DFT results

Within optB86b-vdW, Fe₄Ir (space group I4/m) (+3% axial strain in the [110] direction) is found to have a DOS near EF (about ±0.2 eV) of 0.892 states/eV per atom, a spin polarization around the Fermi energy of 10.64 % and a largest atomic spin magnetic moment of 2.574 μ_B.

Within PET-MAD-S 1.6 (machine-learned potential), Au₂CsK₂RbSb₂ (space group Pm) (under biaxial strain of -1% in the (001) plane) is found to have an E(ε) − E(0) of 0.552 meV/atom and an average in-plane stress (tensile positive) of -0.205 GPa.

Within MACE-MPA-0 (machine-learned potential), HgTlAs3O6 (space group R3) is found to have a lowest q = 0 optical phonon frequency ν_opt (minus sign if imaginary) of 40.59 cm-1.

Ba₃BeN₂Se (space group P4/mmm) was studied in LAK, where its formation energy from the elements equals -1.0 eV/atom.

Within LDA, CsScS2O8 (space group P-3m1) is found to have a static dielectric constant ε0 of 7.

Within SOGGA, TaMo2 (space group Fd-3m) (remark: without LO-TO splitting) is found to have a highest Γ-point phonon frequency of 378 cm-1.

Within r2SCAN, molybdenum phosphide (space group Fm3̄m) is found to have a formation energy from the elements of 0.0 eV/atom.

Within GFN1-xTB (tight binding), Ag4Cl3Br (space group I-42m) is found to have a lowest q = 0 optical phonon frequency ν_opt (minus sign if imaginary) of 41.72 cm-1.

Within PBEsol, C₂SiTi₂V (space group P3m1) is found to have an elastic constant C33 of 384.6 GPa, an elastic constant C44 of 182.6 GPa, a Poisson's ratio (Voigt–Reuss–Hill average) of 0.210, a polycrystalline P-wave velocity of 9.183 km/s, a transverse elastic wave velocity in the polycrystal of 5.566 km/s and a Debye temperature from elastic wave velocities of 818.1 K.

Within r2SCAN, Heusler AlMnNi₂ (remark: without LO-TO splitting) is found to have a highest Γ-point phonon frequency of 323 cm-1.

Within PBEsol, AsNO (space group Cc) (in the PNO lattice) is found to have a calculated band-gap energy of 2.5 eV.

HgZn3SeTe3 (space group Amm2) was studied in HSE06, where its volume equals 29 Å³/atom.